First-principles data

a-InGaZnO₄ (cooling rate 270 K/ps), O atom (bonded to 1 In and 2 Ga; 2.84 Å from the defect) at interstitial H (charge +1; as a hydroxyl; nearest metals Ga at 2.5 Å, Zn at 2.5 Å, Ga at 2.7 Å, Ga at 3.4 Å and In at 3.4 Å) by DFT-r2SCAN (remark: such values missed their lab check; a learned potential made the glass) → oxygen-17 quadrupolar coupling C_Q 5.16 MHz, quadrupolar asymmetry parameter ηQ 0.70